## glassy InGaZnO₄, O vacancy (charge +1; the missing O was bonded to 2 In and 2 Zn; nearest metals Zn at 1.9 Å, In at 2.1 Å, In at 2.4 Å, Ga at 3.0 Å and Zn at 3.4 Å)
HSE06 on r2SCAN geometries results
remark: not checked against measurements; a learned potential made the glass; it may ionize in a larger cell; this form is never the stable one in HSE06
square root of the second central moment of the full EPR spectrum due to In, Ga and H hyperfine interactions: 213.3 mT
standard deviation of the complete electron paramagnetic resonance line shape from hyperfine coupling to all indium, gallium and hydrogen nuclei but the single largest contributor: 20.7 mT
spin delocalization (participation ratio, fraction of the ~170-atom cell): 0.052